We ran r²SCAN+rVV10 on the etch step (*Ge)2SiF2 + HF(g) → (*Ge)SiF3 + *GeH (HF breaking the Si-Ge back bond; once the site has reacted with 1 F2) on Si0.5Ge0.5(100)-(2×1) surface, each dimer atom capped by one F (initial bond lengths at one Si site: Si–F 1.58 and 1.59 Å, Si–Ge 2.37 and 2.37 Å, cell area 1.22 nm²) (remark: one random arrangement of the alloy) and found that its length of the new Si-F bond in the product is 1.59 Å and its length of the new Ge-H bond in the product is 1.53 Å. When the etch step (*Si)2(*SiH)SiH + F2(g) → (*Si)2SiHF + *SiHF (F2 breaking the Si-Si dimer bond) on Si(100)-(2×1), with one H on each dimer atom (1.18 nm² cell) is calculated with r²SCAN+rVV10, the length of the new Si-F bond in the product (shorter of two) is 1.60 Å and the length of the new Si-F bond in the product (longer of two) is 1.60 Å.